Compound  System  Theory  Remark  ω_harm (lowest mode of the band) [cm-1]  Harmonic frequency ω of the band's highest-frequency mode [cm-1]
H-terminated Si(100)-(2×1) (one H per dimer atom)  band of the bend of SiH bonded to three Si (2 modes per cell) at the reacting site before the step Si-H* + B2H6 → Si-B2H5* + H2, in-plane cell area of 1.2 nm²  r2SCAN+rVV10  -  613  621
NH2/NH-terminated β-Si3N4(0001) (6.0 NH2 nm⁻², 6.0 NH nm⁻²)  band of the skeletal bend at Mo bonded to four N (mixed with the skeletal bend at N bonded to two C and Mo; 2 modes per cell) at the reacting site after the step N-H* + Mo(NtBu)2(NMe2)2 → N-Mo(NtBu)2(NMe2)* + HNMe2, in-plane cell area of 1.5 nm²  r2SCAN+rVV10  such values missed their lab check in r2SCAN+rVV10; the product may have lower forms; less sure, as it couples to atoms that were held  320  341
hydroxylated α-cristobalite SiO2(101) (single silanols, 4.9 OH/nm²)  band of the bend of OH bonded to Si (mixed with the Si-O stretch of OH bonded to Si; motion of the slab's own bonds; 4 modes per cell) at the reacting site before the step La-O-H* + HfCl4 → La-O-HfCl3* + HCl (earlier: LaCp3 binds at O-H and loses Cp as CpH, then H2O replaces the grafted group's Cp with OH, releasing CpH (twice)), in-plane cell area of 1.6 nm²  r2SCAN+rVV10  such values missed their lab check in r2SCAN+rVV10; other bonds also changed, which the equation doesn't show  949  970